Computed values

binary-encounter-Bethe (BEB) theory on Hartree-Fock orbitals with an ωB97M-V threshold run on gaseous SbPhCl2, name: dichloro(phenyl)antimony (remark: not checked against measurements) finished: electron-impact total ionization cross section (TICS) at 10 eV = 0.131 Å², electron-impact total ionization cross section (TICS) at 12 eV = 1.10 Å², electron-impact total ionization cross section (TICS) at 15 eV = 3.62 Å², electron-impact total ionization cross section (TICS) at 20 eV = 8.60 Å², electron-impact total ionization cross section (TICS) at 30 eV = 15.6 Å², electron-impact total ionization cross section (TICS) at 50 eV = 21.2 Å²
binary-encounter-Bethe (BEB) theory on Hartree-Fock orbitals with an ωB97M-V threshold run on gaseous SbH2(NMe2), name: (dimethylamido)dihydridoantimony (remark: not checked against measurements) finished: electron-impact total ionization cross section (TICS) at 10 eV = 0.499 Å², electron-impact total ionization cross section (TICS) at 12 eV = 1.29 Å², electron-impact total ionization cross section (TICS) at 15 eV = 2.79 Å², electron-impact total ionization cross section (TICS) at 20 eV = 5.69 Å², electron-impact total ionization cross section (TICS) at 30 eV = 9.80 Å², electron-impact total ionization cross section (TICS) at 50 eV = 12.8 Å²
binary-encounter-Bethe (BEB) theory on Hartree-Fock orbitals with an ωB97M-V threshold run on gaseous CoI(CO), name: carbonyliodocobalt (remark: not checked against measurements; its ionization threshold is unsure; Hartree-Fock's electronic state may differ from DFT's) finished: electron-impact total ionization cross section (TICS) at 10 eV = 0.102 Å², electron-impact total ionization cross section (TICS) at 12 eV = 0.993 Å², electron-impact total ionization cross section (TICS) at 15 eV = 2.59 Å², electron-impact total ionization cross section (TICS) at 20 eV = 4.80 Å², electron-impact total ionization cross section (TICS) at 30 eV = 7.78 Å², electron-impact total ionization cross section (TICS) at 50 eV = 9.96 Å²
binary-encounter-Bethe (BEB) theory on Hartree-Fock orbitals with an ωB97M-V threshold run on gaseous MoCl4(NCMe), name: (acetonitrile)tetrachloromolybdenum (remark: not checked against measurements; Hartree-Fock's electronic state may differ from DFT's) finished: electron-impact total ionization cross section (TICS) at 10 eV = 0.292 Å², electron-impact total ionization cross section (TICS) at 12 eV = 0.747 Å², electron-impact total ionization cross section (TICS) at 15 eV = 3.02 Å², electron-impact total ionization cross section (TICS) at 20 eV = 8.18 Å², electron-impact total ionization cross section (TICS) at 30 eV = 15.4 Å², electron-impact total ionization cross section (TICS) at 50 eV = 21.3 Å²
binary-encounter-Bethe (BEB) theory on Hartree-Fock orbitals with an ωB97M-V threshold run on gaseous SiCl(NCO), name: chloro(isocyanato)silicon (remark: not checked against measurements) finished: electron-impact total ionization cross section (TICS) at 10 eV = 0.0254 Å², electron-impact total ionization cross section (TICS) at 12 eV = 0.376 Å², electron-impact total ionization cross section (TICS) at 15 eV = 1.32 Å², electron-impact total ionization cross section (TICS) at 20 eV = 3.36 Å², electron-impact total ionization cross section (TICS) at 30 eV = 6.50 Å², electron-impact total ionization cross section (TICS) at 50 eV = 9.18 Å²
binary-encounter-Bethe (BEB) theory on Hartree-Fock orbitals with an ωB97M-V threshold run on gaseous InMe3(NHMe2), name: (dimethylamine)trimethylindium (remark: not checked against measurements) finished: electron-impact total ionization cross section (TICS) at 10 eV = 0.643 Å², electron-impact total ionization cross section (TICS) at 12 eV = 1.51 Å², electron-impact total ionization cross section (TICS) at 15 eV = 3.33 Å², electron-impact total ionization cross section (TICS) at 20 eV = 7.95 Å², electron-impact total ionization cross section (TICS) at 30 eV = 14.6 Å², electron-impact total ionization cross section (TICS) at 50 eV = 20.4 Å²
binary-encounter-Bethe (BEB) theory on Hartree-Fock orbitals with an ωB97M-V threshold run on gaseous Rh(CO)(PF3), name: carbonyl(trifluorophosphine)rhodium (remark: not checked against measurements; its ionization threshold is unsure; Hartree-Fock's electronic state may differ from DFT's) finished: electron-impact total ionization cross section (TICS) at 10 eV = 0.174 Å², electron-impact total ionization cross section (TICS) at 12 eV = 0.701 Å², electron-impact total ionization cross section (TICS) at 15 eV = 1.74 Å², electron-impact total ionization cross section (TICS) at 20 eV = 3.57 Å², electron-impact total ionization cross section (TICS) at 30 eV = 7.40 Å², electron-impact total ionization cross section (TICS) at 50 eV = 11.3 Å²
binary-encounter-Bethe (BEB) theory on Hartree-Fock orbitals with an ωB97M-V threshold run on gaseous ZnMe2(NMe3), name: dimethyl(trimethylamine)zinc (remark: not checked against measurements) finished: electron-impact total ionization cross section (TICS) at 10 eV = 0.283 Å², electron-impact total ionization cross section (TICS) at 12 eV = 0.883 Å², electron-impact total ionization cross section (TICS) at 15 eV = 2.42 Å², electron-impact total ionization cross section (TICS) at 20 eV = 6.41 Å², electron-impact total ionization cross section (TICS) at 30 eV = 12.6 Å², electron-impact total ionization cross section (TICS) at 50 eV = 18.0 Å²
binary-encounter-Bethe (BEB) theory on Hartree-Fock orbitals with an ωB97M-V threshold run on gaseous Rh(CO)2, name: dicarbonylrhodium (remark: not checked against measurements; its ionization threshold is unsure; Hartree-Fock's electronic state may differ from DFT's) finished: electron-impact total ionization cross section (TICS) at 10 eV = 0.298 Å², electron-impact total ionization cross section (TICS) at 12 eV = 0.939 Å², electron-impact total ionization cross section (TICS) at 15 eV = 2.03 Å², electron-impact total ionization cross section (TICS) at 20 eV = 3.86 Å², electron-impact total ionization cross section (TICS) at 30 eV = 7.11 Å², electron-impact total ionization cross section (TICS) at 50 eV = 10.0 Å²
binary-encounter-Bethe (BEB) theory on Hartree-Fock orbitals with an ωB97M-V threshold run on gaseous SiF2(NCO), name: difluoro(isocyanato)silicon (remark: not checked against measurements) finished: electron-impact total ionization cross section (TICS) at 10 eV = 0.0242 Å², electron-impact total ionization cross section (TICS) at 12 eV = 0.169 Å², electron-impact total ionization cross section (TICS) at 15 eV = 0.516 Å², electron-impact total ionization cross section (TICS) at 20 eV = 1.40 Å², electron-impact total ionization cross section (TICS) at 30 eV = 3.86 Å², electron-impact total ionization cross section (TICS) at 50 eV = 6.49 Å²
binary-encounter-Bethe (BEB) theory on Hartree-Fock orbitals with an ωB97M-V threshold run on gaseous TaH2Cl2, name: dichlorodihydridotantalum (remark: not checked against measurements; Hartree-Fock's electronic state may differ from DFT's) finished: electron-impact total ionization cross section (TICS) at 10 eV = 0.195 Å², electron-impact total ionization cross section (TICS) at 12 eV = 0.382 Å², electron-impact total ionization cross section (TICS) at 15 eV = 1.45 Å², electron-impact total ionization cross section (TICS) at 20 eV = 4.43 Å², electron-impact total ionization cross section (TICS) at 30 eV = 8.10 Å², electron-impact total ionization cross section (TICS) at 50 eV = 10.8 Å²
binary-encounter-Bethe (BEB) theory on Hartree-Fock orbitals with an ωB97M-V threshold run on gaseous ZrCl2(NMe2)2, name: dichlorobis(dimethylamido)zirconium (remark: not checked against measurements; Hartree-Fock's electronic state may differ from DFT's) finished: electron-impact total ionization cross section (TICS) at 10 eV = 0.245 Å², electron-impact total ionization cross section (TICS) at 12 eV = 0.802 Å², electron-impact total ionization cross section (TICS) at 15 eV = 3.12 Å², electron-impact total ionization cross section (TICS) at 20 eV = 8.55 Å², electron-impact total ionization cross section (TICS) at 30 eV = 16.5 Å², electron-impact total ionization cross section (TICS) at 50 eV = 23.3 Å²
binary-encounter-Bethe (BEB) theory on Hartree-Fock orbitals with an ωB97M-V threshold run on gaseous SbH(NHMe)2, name: hydridobis(methylamido)antimony (remark: not checked against measurements) finished: electron-impact total ionization cross section (TICS) at 10 eV = 0.800 Å², electron-impact total ionization cross section (TICS) at 12 eV = 1.83 Å², electron-impact total ionization cross section (TICS) at 15 eV = 3.55 Å², electron-impact total ionization cross section (TICS) at 20 eV = 6.92 Å², electron-impact total ionization cross section (TICS) at 30 eV = 11.7 Å², electron-impact total ionization cross section (TICS) at 50 eV = 15.3 Å²
binary-encounter-Bethe (BEB) theory on Hartree-Fock orbitals with an ωB97M-V threshold run on gaseous GaMe2(NHMe), name: dimethyl(methylamido)gallium (remark: not checked against measurements) finished: electron-impact total ionization cross section (TICS) at 10 eV = 0.267 Å², electron-impact total ionization cross section (TICS) at 12 eV = 0.801 Å², electron-impact total ionization cross section (TICS) at 15 eV = 1.96 Å², electron-impact total ionization cross section (TICS) at 20 eV = 5.18 Å², electron-impact total ionization cross section (TICS) at 30 eV = 9.66 Å², electron-impact total ionization cross section (TICS) at 50 eV = 13.4 Å²
binary-encounter-Bethe (BEB) theory on Hartree-Fock orbitals with an ωB97M-V threshold run on gaseous MgCl(NH2), name: amidochloromagnesium (remark: not checked against measurements) finished: electron-impact total ionization cross section (TICS) at 10 eV = 0.107 Å², electron-impact total ionization cross section (TICS) at 12 eV = 0.427 Å², electron-impact total ionization cross section (TICS) at 15 eV = 1.71 Å², electron-impact total ionization cross section (TICS) at 20 eV = 3.86 Å², electron-impact total ionization cross section (TICS) at 30 eV = 6.46 Å², electron-impact total ionization cross section (TICS) at 50 eV = 8.37 Å²
binary-encounter-Bethe (BEB) theory on Hartree-Fock orbitals with an ωB97M-V threshold run on gaseous PCl2(NHMe), name: dichloro(methylamino)phosphine (remark: not checked against measurements) finished: electron-impact total ionization cross section (TICS) at 10 eV = 0.0180 Å², electron-impact total ionization cross section (TICS) at 12 eV = 0.414 Å², electron-impact total ionization cross section (TICS) at 15 eV = 1.84 Å², electron-impact total ionization cross section (TICS) at 20 eV = 5.02 Å², electron-impact total ionization cross section (TICS) at 30 eV = 9.59 Å², electron-impact total ionization cross section (TICS) at 50 eV = 13.4 Å²
binary-encounter-Bethe (BEB) theory on Hartree-Fock orbitals with an ωB97M-V threshold run on gaseous OsS3, name: osmium trisulfide (remark: not checked against measurements; Hartree-Fock's electronic state may differ from DFT's) finished: electron-impact total ionization cross section (TICS) at 10 eV = 0.0609 Å², electron-impact total ionization cross section (TICS) at 12 eV = 0.774 Å², electron-impact total ionization cross section (TICS) at 15 eV = 2.94 Å², electron-impact total ionization cross section (TICS) at 20 eV = 6.65 Å², electron-impact total ionization cross section (TICS) at 30 eV = 11.1 Å², electron-impact total ionization cross section (TICS) at 50 eV = 14.4 Å²
binary-encounter-Bethe (BEB) theory on Hartree-Fock orbitals with an ωB97M-V threshold run on gaseous IrOBr3, name: tribromooxoiridium (remark: not checked against measurements; Hartree-Fock's electronic state may differ from DFT's) finished: electron-impact total ionization cross section (TICS) at 10 eV = 0.0521 Å², electron-impact total ionization cross section (TICS) at 12 eV = 0.644 Å², electron-impact total ionization cross section (TICS) at 15 eV = 2.68 Å², electron-impact total ionization cross section (TICS) at 20 eV = 6.59 Å², electron-impact total ionization cross section (TICS) at 30 eV = 11.8 Å², electron-impact total ionization cross section (TICS) at 50 eV = 16.0 Å²
binary-encounter-Bethe (BEB) theory on Hartree-Fock orbitals with an ωB97M-V threshold run on gaseous Co(CO)3(NO), name: tricarbonyl(nitrosyl)cobalt (remark: not checked against measurements; its ionization threshold is unsure; Hartree-Fock's electronic state may differ from DFT's; spin-contaminated) finished: electron-impact total ionization cross section (TICS) at 10 eV = 0.134 Å², electron-impact total ionization cross section (TICS) at 12 eV = 0.427 Å², electron-impact total ionization cross section (TICS) at 15 eV = 0.904 Å², electron-impact total ionization cross section (TICS) at 20 eV = 2.19 Å², electron-impact total ionization cross section (TICS) at 30 eV = 5.84 Å², electron-impact total ionization cross section (TICS) at 50 eV = 9.88 Å²
binary-encounter-Bethe (BEB) theory on Hartree-Fock orbitals with an ωB97M-V threshold run on gaseous MoO2S, name: dioxosulfidomolybdenum (remark: not checked against measurements; Hartree-Fock's electronic state may differ from DFT's) finished: electron-impact total ionization cross section (TICS) at 10 eV = 0.0281 Å², electron-impact total ionization cross section (TICS) at 12 eV = 0.474 Å², electron-impact total ionization cross section (TICS) at 15 eV = 1.56 Å², electron-impact total ionization cross section (TICS) at 20 eV = 3.76 Å², electron-impact total ionization cross section (TICS) at 30 eV = 6.82 Å², electron-impact total ionization cross section (TICS) at 50 eV = 9.35 Å²
binary-encounter-Bethe (BEB) theory on Hartree-Fock orbitals with an ωB97M-V threshold run on gaseous TeH(OMe), name: hydrido(methoxo)tellurium (remark: not checked against measurements) finished: electron-impact total ionization cross section (TICS) at 10 eV = 0.391 Å², electron-impact total ionization cross section (TICS) at 12 eV = 0.981 Å², electron-impact total ionization cross section (TICS) at 15 eV = 2.16 Å², electron-impact total ionization cross section (TICS) at 20 eV = 4.16 Å², electron-impact total ionization cross section (TICS) at 30 eV = 6.99 Å², electron-impact total ionization cross section (TICS) at 50 eV = 9.12 Å²
binary-encounter-Bethe (BEB) theory on Hartree-Fock orbitals with an ωB97M-V threshold run on gaseous SnH(NH2), name: amidohydridotin (remark: not checked against measurements) finished: electron-impact total ionization cross section (TICS) at 10 eV = 0.364 Å², electron-impact total ionization cross section (TICS) at 12 eV = 1.09 Å², electron-impact total ionization cross section (TICS) at 15 eV = 2.33 Å², electron-impact total ionization cross section (TICS) at 20 eV = 4.06 Å², electron-impact total ionization cross section (TICS) at 30 eV = 6.14 Å², electron-impact total ionization cross section (TICS) at 50 eV = 7.40 Å²
binary-encounter-Bethe (BEB) theory on Hartree-Fock orbitals with an ωB97M-V threshold run on gaseous MoO2Cl(NEt2), name: chloro(diethylamido)dioxomolybdenum (remark: not checked against measurements; Hartree-Fock's electronic state may differ from DFT's) finished: electron-impact total ionization cross section (TICS) at 10 eV = 0.0719 Å², electron-impact total ionization cross section (TICS) at 12 eV = 0.326 Å², electron-impact total ionization cross section (TICS) at 15 eV = 1.38 Å², electron-impact total ionization cross section (TICS) at 20 eV = 5.53 Å², electron-impact total ionization cross section (TICS) at 30 eV = 12.3 Å², electron-impact total ionization cross section (TICS) at 50 eV = 18.6 Å²
binary-encounter-Bethe (BEB) theory on Hartree-Fock orbitals with an ωB97M-V threshold run on gaseous SbH2(OiPr), name: dihydrido(isopropoxo)antimony (remark: not checked against measurements) finished: electron-impact total ionization cross section (TICS) at 10 eV = 0.0659 Å², electron-impact total ionization cross section (TICS) at 12 eV = 0.550 Å², electron-impact total ionization cross section (TICS) at 15 eV = 1.95 Å², electron-impact total ionization cross section (TICS) at 20 eV = 5.13 Å², electron-impact total ionization cross section (TICS) at 30 eV = 9.81 Å², electron-impact total ionization cross section (TICS) at 50 eV = 13.5 Å²
binary-encounter-Bethe (BEB) theory on Hartree-Fock orbitals with an ωB97M-V threshold run on gaseous Pd(acac), name: (acetylacetonato)palladium (remark: not checked against measurements; its ionization threshold is unsure; Hartree-Fock's electronic state may differ from DFT's) finished: electron-impact total ionization cross section (TICS) at 10 eV = 0.381 Å², electron-impact total ionization cross section (TICS) at 12 eV = 1.01 Å², electron-impact total ionization cross section (TICS) at 15 eV = 2.60 Å², electron-impact total ionization cross section (TICS) at 20 eV = 6.46 Å², electron-impact total ionization cross section (TICS) at 30 eV = 12.5 Å², electron-impact total ionization cross section (TICS) at 50 eV = 17.9 Å²
binary-encounter-Bethe (BEB) theory on Hartree-Fock orbitals with an ωB97M-V threshold run on gaseous WO2I, name: iododioxotungsten (remark: not checked against measurements; Hartree-Fock's electronic state may differ from DFT's) finished: electron-impact total ionization cross section (TICS) at 10 eV = 0.0264 Å², electron-impact total ionization cross section (TICS) at 12 eV = 0.327 Å², electron-impact total ionization cross section (TICS) at 15 eV = 1.61 Å², electron-impact total ionization cross section (TICS) at 20 eV = 4.15 Å², electron-impact total ionization cross section (TICS) at 30 eV = 7.56 Å², electron-impact total ionization cross section (TICS) at 50 eV = 10.2 Å²
binary-encounter-Bethe (BEB) theory on Hartree-Fock orbitals with an ωB97M-V threshold run on gaseous TeCl3, name: tellurium trichloride (remark: not checked against measurements) finished: electron-impact total ionization cross section (TICS) at 10 eV = 0.0613 Å², electron-impact total ionization cross section (TICS) at 12 eV = 0.351 Å², electron-impact total ionization cross section (TICS) at 15 eV = 1.91 Å², electron-impact total ionization cross section (TICS) at 20 eV = 5.37 Å², electron-impact total ionization cross section (TICS) at 30 eV = 9.75 Å², electron-impact total ionization cross section (TICS) at 50 eV = 13.1 Å²
binary-encounter-Bethe (BEB) theory on Hartree-Fock orbitals with an ωB97M-V threshold run on gaseous RuCl3, name: ruthenium trichloride (remark: not checked against measurements; Hartree-Fock's electronic state may differ from DFT's) finished: electron-impact total ionization cross section (TICS) at 10 eV = 0.0108 Å², electron-impact total ionization cross section (TICS) at 12 eV = 0.242 Å², electron-impact total ionization cross section (TICS) at 15 eV = 1.50 Å², electron-impact total ionization cross section (TICS) at 20 eV = 4.63 Å², electron-impact total ionization cross section (TICS) at 30 eV = 8.88 Å², electron-impact total ionization cross section (TICS) at 50 eV = 12.4 Å²
binary-encounter-Bethe (BEB) theory on Hartree-Fock orbitals with an ωB97M-V threshold run on gaseous ZnMe(OiPr), name: isopropoxo(methyl)zinc (remark: not checked against measurements) finished: electron-impact total ionization cross section (TICS) at 10 eV = 0.104 Å², electron-impact total ionization cross section (TICS) at 12 eV = 0.501 Å², electron-impact total ionization cross section (TICS) at 15 eV = 1.63 Å², electron-impact total ionization cross section (TICS) at 20 eV = 4.77 Å², electron-impact total ionization cross section (TICS) at 30 eV = 9.53 Å², electron-impact total ionization cross section (TICS) at 50 eV = 13.8 Å²
binary-encounter-Bethe (BEB) theory on Hartree-Fock orbitals with an ωB97M-V threshold run on gaseous CH3I, name: iodomethane (remark: not checked against measurements) finished: electron-impact total ionization cross section (TICS) at 10 eV = 0.288 Å², electron-impact total ionization cross section (TICS) at 12 eV = 1.24 Å², electron-impact total ionization cross section (TICS) at 15 eV = 2.64 Å², electron-impact total ionization cross section (TICS) at 20 eV = 4.66 Å², electron-impact total ionization cross section (TICS) at 30 eV = 7.10 Å², electron-impact total ionization cross section (TICS) at 50 eV = 8.60 Å²
binary-encounter-Bethe (BEB) theory on Hartree-Fock orbitals with an ωB97M-V threshold run on gaseous Ag(OH), name: hydroxosilver (remark: not checked against measurements; Hartree-Fock's electronic state may differ from DFT's) finished: electron-impact total ionization cross section (TICS) at 10 eV = 0.0992 Å², electron-impact total ionization cross section (TICS) at 12 eV = 0.471 Å², electron-impact total ionization cross section (TICS) at 15 eV = 1.13 Å², electron-impact total ionization cross section (TICS) at 20 eV = 2.68 Å², electron-impact total ionization cross section (TICS) at 30 eV = 4.82 Å², electron-impact total ionization cross section (TICS) at 50 eV = 6.72 Å²
binary-encounter-Bethe (BEB) theory on Hartree-Fock orbitals with an ωB97M-V threshold run on gaseous Y(vinyl)Cl2, name: dichloro(vinyl)yttrium (remark: not checked against measurements; Hartree-Fock's electronic state may differ from DFT's) finished: electron-impact total ionization cross section (TICS) at 10 eV = 0.00142 Å², electron-impact total ionization cross section (TICS) at 12 eV = 0.370 Å², electron-impact total ionization cross section (TICS) at 15 eV = 2.56 Å², electron-impact total ionization cross section (TICS) at 20 eV = 6.18 Å², electron-impact total ionization cross section (TICS) at 30 eV = 10.8 Å², electron-impact total ionization cross section (TICS) at 50 eV = 14.4 Å²